V$_{2}$Co$_{2}$Zn (space group P4/mbm, no. 127), (101) surface plane, thickness t = 9.9 Å by BEEF-vdW (remark: doubtful: it includes the strain energy of another functional's geometry) -> surface energy 2.45 J m⁻²
TiTaNb$_{2}$N$_{4}$ (space group P4mm, no. 99), (110) surface plane, thickness t = 6.5 Å by PET-OMat-S (machine-learned potential) -> surface energy 1.02 J m⁻²
SiGeO$_{4}$ (space group Cmmm, no. 65), (010) surface plane, thickness t = 9.2 Å by r2SCAN+rVV10 (remark: doubtful: it includes the strain energy of another functional's geometry) -> surface energy 1.66 J m⁻²
K6AsBi (space group P-6m2), (11-20) surface, 11.9 Å film by PET-OMat-S (machine-learned potential) -> surface energy 0.17 J m⁻²
BaSrMgAs2 (space group Cmc21), (100) surface, 6.8 Å film by PBEsol -> surface energy 0.92 J m⁻²
AuSnSb (space group P213), (001) surface, 10.0 Å film by r2SCAN+SOC (remark: doubtful: it includes the strain energy of another functional's geometry) -> surface energy 0.47 J m⁻²
Pd$_{8}$SbSe$_{2}$ (space group C2/m, no. 12), (100) surface plane, thickness t = 7.0 Å by r2SCAN -> surface energy 0.58 J m⁻²
Tl$_{2}$Pb$_{2}$Se$_{3}$ (space group C2/m, no. 12), (110) surface plane, thickness t = 8.2 Å by PET-MAD-S 1.6 (machine-learned potential) -> surface energy 0.27 J m⁻²
WMo (space group Fd$\bar{3}$m, no. 227), (111) surface plane, thickness t = 3.6 Å by TM (remark: doubtful: it includes the strain energy of another functional's geometry) -> surface energy 4.06 J m⁻²
Ti$_{2}$Ag (space group I4/mmm, no. 139), (101) surface plane, thickness t = 11.3 Å by PBEsol -> surface energy 2.07 J m⁻²
NbPd (space group C2/m, no. 12), (100) surface plane, thickness t = 13.6 Å by HSE06 (remark: doubtful: it includes the strain energy of another functional's geometry) -> surface energy 1.94 J m⁻²
CdSn$_{4}$Se$_{5}$ (space group I4/m, no. 87), (110) surface plane, thickness t = 13.2 Å by HSE06 -> surface energy 0.14 J m⁻²
VCrMnSi (space group F$\bar{4}$3m, no. 216), (110) surface plane, thickness t = 6.0 Å by PET-OMat-S (machine-learned potential) -> surface energy 2.32 J m⁻²
ilmenite NiTiO$_{3}$, (11$\bar{2}$0) surface plane, thickness t = 10.0 Å by PET-OMat-S (machine-learned potential) (remark: not the ground state) -> surface energy 1.33 J m⁻²
Ba$_{2}$ThAg$_{2}$Se$_{5}$ (space group C2/m, no. 12), (010) surface plane, thickness t = 4.3 Å by MS1 (remark: doubtful: it includes the strain energy of another functional's geometry) -> surface energy 0.44 J m⁻²
TaW (space group Fd$\bar{3}$m, no. 227), (110) surface plane, thickness t = 4.5 Å by HSE06 (remark: doubtful: it includes the strain energy of another functional's geometry) -> surface energy 3.07 J m⁻²